Calculated properties

Q: What does r2SCAN+rVV10 with HSE06 band edges give for orthorhombic MoO3(100) on top of monoclinic Zn3Mo2O9(001)?
A: The VBM of MoO3 relative to Zn3Mo2O9 is -2.01 eV and the CBM of MoO3 relative to Zn3Mo2O9 is -3.21 eV.

Task: estimate the r2SCAN+rVV10 with HSE06 band edges result for Pna21 CdP2(100) on Pnma Na2S5(001).
Answer: VBM of CdP2 relative to Na2S5 0.756 eV and CBM of CdP2 relative to Na2S5 0.0928 eV

Task: estimate the r2SCAN+rVV10 with HSE06 band edges result for hexagonal CdS(11-20) on top of trigonal SiO2(01-11).
Answer: VBM of CdS relative to SiO2 2.30 eV and CBM of CdS relative to SiO2 -3.37 eV

Q: What does r2SCAN+rVV10 with HSE06 band edges give for cubic CdS(110) on top of rhombohedral SmSI(0001) (remark: 4f levels left out)?
A: The VBM of CdS relative to SmSI is 0.376 eV and the CBM of CdS relative to SmSI is -0.690 eV.

Q: What does r2SCAN+rVV10 with HSE06 band edges give for rhombohedral TlSbTe2(10-14) on top of cubic BaZrO3(110)?
A: The VBM of TlSbTe2 relative to BaZrO3 is 2.87 eV and the CBM of TlSbTe2 relative to BaZrO3 is -1.70 eV.

Q: What does r2SCAN+rVV10 with HSE06 band edges give for cubic ZnS(110) on top of orthorhombic perovskite YScO3(100)?
A: The VBM of ZnS relative to YScO3 is 1.69 eV and the CBM of ZnS relative to YScO3 is -1.21 eV.

Q: What does r2SCAN+rVV10 with HSE06 band edges give for B3 BeTe(110) on top of cubic SrTiO3(110), fit 2?
A: The VBM of BeTe relative to SrTiO3 is 3.04 eV and the CBM of BeTe relative to SrTiO3 is 2.09 eV.

Task: estimate the r2SCAN+rVV10 with HSE06 band edges result for Pnma Sb2S3(100) on Pm-3m SrTiO3(100), fit 2.
Answer: VBM of Sb2S3 relative to SrTiO3 1.31 eV and CBM of Sb2S3 relative to SrTiO3 -0.245 eV

Q: What does r2SCAN+rVV10 with HSE06 band edges give for Fd-3m Si(110) on I41/a BaAu2O4(112)?
A: The VBM of Si relative to BaAu2O4 is 1.09 eV and the CBM of Si relative to BaAu2O4 is -0.798 eV.

Q: What does r2SCAN+rVV10 with HSE06 band edges give for cubic GaSb(110) on top of orthorhombic SrV2O6(001)?
A: The VBM of GaSb relative to SrV2O6 is 3.25 eV and the CBM of GaSb relative to SrV2O6 is -0.342 eV.

Q: What does r2SCAN+rVV10 with HSE06 band edges give for trigonal BaMg2As2(0001) on top of tetragonal TmOI(001) (remark: 4f levels left out)?
A: The VBM of BaMg2As2 relative to TmOI is 2.89 eV and the CBM of BaMg2As2 relative to TmOI is 0.454 eV.

Q: What does r2SCAN+rVV10 with HSE06 band edges give for rhombohedral RbHoS2(0001) on top of hexagonal CdS(0001)A, fit 2 (remark: 4f levels left out)?
A: The VBM of RbHoS2 relative to CdS is 2.01 eV and the CBM of RbHoS2 relative to CdS is 2.97 eV.

Task: estimate the r2SCAN+rVV10 with HSE06 band edges result for orthorhombic Bi2GeO5(100) on top of monoclinic InGa3N4(010) [wurtzite (11-20)].
Answer: VBM of Bi2GeO5 relative to InGa3N4 -1.12 eV and CBM of Bi2GeO5 relative to InGa3N4 0.223 eV

Task: estimate the r2SCAN+rVV10 with HSE06 band edges result for orthorhombic CaNb2O4(010) on top of tetragonal PtS(110).
Answer: VBM of CaNb2O4 relative to PtS 1.08 eV and CBM of CaNb2O4 relative to PtS 1.61 eV

Task: estimate the r2SCAN+rVV10 with HSE06 band edges result for I-4 ZnIn2Se4(100) on I-42m Cu2ZnSiTe4(001).
Answer: VBM of ZnIn2Se4 relative to Cu2ZnSiTe4 -1.91 eV and CBM of ZnIn2Se4 relative to Cu2ZnSiTe4 -0.971 eV

Q: What does r2SCAN+rVV10 with HSE06 band edges give for trigonal MgI2(0001) on top of tetragonal Bi2O2Se(101)?
A: The VBM of MgI2 relative to Bi2O2Se is -1.98 eV and the CBM of MgI2 relative to Bi2O2Se is 1.21 eV.